Q: What does transition-state theory on optB88-vdW//r²SCAN+rVV10 (no better than guessing on published processes) give for the initial uptake of tricarbonyl(trimethylenemethane)ruthenium after the inhibitor acetic acid (100 Pa; a full layer wherever it stays) on TiN(111), with a full layer of O in the places of the next N, and H on one O in three versus amorphous SiO2 with 4.1 OH per nm² (precursor at 10 Pa) (remark: r2SCAN+rVV10 missed its lab check on sticking probabilities; first steps on ideal surfaces, not a film's selectivity; one patch of a glass that a learned potential made; the limits are for a further step that takes 1 s or no time; the reference surface relaxed to a lower form; the slab has a lower form; this approach missed its lab check on selectivity; uptake on SiO2 may be too high; uptake on oxidised TiN is rough)?
A: The lower limit of log10 of the uptake rate on oxidised TiN over that on SiO2 (150 °C) is 4.1 and the upper limit of log10 of the uptake rate on oxidised TiN over that on SiO2 (150 °C) is 5.7.